Computed values

Compound & Space group & Functional & Frequency of the highest polar LO mode [cm⁻¹] \\
\hline
Ba3As2P & P-62m & r²SCAN and r²SCAN+rVV10 & 210 \\
ZnMnSiO$_{4}$ & Cmcm, #63 & r²SCAN+U and HSE06 & 1020 \\
BaLaNiNbO$_{6}$ & P1, #1 & r²SCAN+U and HSE06 & 762 \\
RbGa3 & I-4m2 & DFT (r2SCAN) & 270 \\